{"formula": "ZrTi2PdNi3P4", "sg": "Pm", "xc": "optPBE-vdW", "remark": "doubtful: it includes the strain energy of another functional's geometry", "energy relative to the composition-weighted average of Zr3PdNi3P4 and Ti3PdNi3P4 in their Pm forms [meV atom⁻¹]": 13.75}